Calculated properties

Crystal & Case & Functional & Remark & BE(Cu 2p3/2) relative to the Fermi edge with single-line experimental calibration [eV] & Cu 2p3/2 binding energy shift relative to the substrate peak [eV] & Cu 2p3/2 initial-state shift vs. the substrate line [eV] & Core-hole screening contribution to the Cu 2p3/2 BE shift relative to the substrate signal [eV] \\
\hline
bare Cu(110) & surface Cu atom (bonded to 7 Cu, and to Cl of the adsorbate; 0.1 Å above the adsorbate-free surface's top heavy atom; one of 2 alike) beside the adsorbed product of the step MoO2Cl2 → MoO2Cl* + Cl*, coverage 0.93 per nm² & r2SCAN ΔSCF on r2SCAN+rVV10 geometries & its lab check passed, but had no case like this; not fully relaxed in its magnetic state; the product may have lower forms & 932.40 & -0.40 & -0.56 & 0.16 \\